| Formula | Method | Anisotropic Eliashberg Tc [K] |
|---|---|---|
| L12 Rh₃Th | anisotropic Eliashberg theory in PBEsol | 0.0 |